{"compound": "monoclinic La₂O₁₂Sr₃Te₂", "space_group": "P2₁/c", "method": "r²SCAN", "density [g/cm³]": 5.70, "energy above competing phases [meV/atom]": 30, "cohesive energy [eV/atom]": 5.35}